Computed values

At the r2SCAN+rVV10//rev-vdW-DF2 level, the reaction N2H4* → NH2NH* + H* on Rh(111) precovered with 4.0 NH per nm² (1.01 nm² cell) (remark: the same calculation in rev-vdW-DF2 missed its lab check on clean surfaces' barriers; the slab's lower magnetic state isn't used) shows an activation barrier from the adsorbed reactant of 0.81 eV, a reverse activation barrier from the separately adsorbed products of 1.11 eV and an energy of the transition state less that on the clean surface, both relative to the gas of 0.29 eV.
According to DD-PBE0 on HSE06 geometries, substitutional Zn complexed with substitutional Zn in diamond cubic elemental silicon (Fd-3m, no. 227) (charge 0, spin 1, about D3d symmetry, nucleus: Si with 4 Si at 2.35 to 2.36 Å, 3.8 Å from the atom with the most spin, mean of 12 alike) (remark: the ground state is unsure; probably depends on the cell's size; the isotropic part lacks core polarization) has an isotropic ²⁹Si hyperfine coupling a of -1.84 MHz and an axial ²⁹Si hyperfine coupling b (A∥ = a + 2b) of -1.36 MHz.
According to transition-state theory on r2SCAN+rVV10, the reaction Mo(cht)(CO)3 → Mo(cht)(CO)2* + CO* (Mo(cht)(CO)3 = tricarbonyl(cycloheptatriene)molybdenum) at a full inhibitor layer of 3-hexyne (bound by hexyne → C6H9* + ½ H2; 3.4 per nm²) on clean W(110) (10 Pa gas pressure, 1.48 nm² cell) (remark: not checked against measurements; an unconfirmed saddle; with estimated vibrations) has a Arrhenius activation energy of the reaction from the adsorbed state (250 °C) of 1.66 eV, a log10 of the prefactor of the reaction from the adsorbed state in s⁻¹ (250 °C) of 9.7, a log10 of the rate constant of the reaction from the adsorbed state in s⁻¹ (250 °C) of -6.3 and a log10 of the forward rate per site in s⁻¹, ignoring the reverse reaction (250 °C) of -15.2.
At the DFT-HSE06 level, a stack of orthorhombic Hf0.5Zr0.5O2 between W(001) electrodes with 6.0 more O per nm² (interface 1) (remark: one small model of the interface; this method failed its lab check) shows an electron barrier from the Fermi level to the oxide's CBM of 1.60 eV.